First-principles data

ωB97X-D3(BJ) predicts that gaseous Mg(NH2)(NEtMe)⁺ (doublet, cation of: amido(ethylmethylamido)magnesium) has a minimum Mg–N distance between central atom and ligand of 1.851 Å, a longest centre–ligand distance r_max(Mg–N) of 2.059 Å and an angle between two Mg–N bonds of 175 degrees.